DFT results

With HSE06, we obtain for LiSi2N3 (#60) a theoretical smallest direct gap of 6.66 eV, a mass density of 2.99 g/cm3 and a formation energy with respect to competing phases of 12 meV/atom.

Calculations on Mg2Mo3O8 (P63mc) with r2SCANh yield a theoretical smallest direct gap of 2.78 eV, a mass density of 5.47 g/cm3 and a formation energy with respect to competing phases of -70 meV/atom.

Calculations on VOsSn2Na4O12 (#2) with HSE06 yield a theoretical smallest direct gap of 1.25 eV.

Calculations on Mn3Cu2Te4 (#121) with HSE06 yield a theoretical smallest direct gap of 1.92 eV and a theoretical Eg^SOC of 1.79 eV.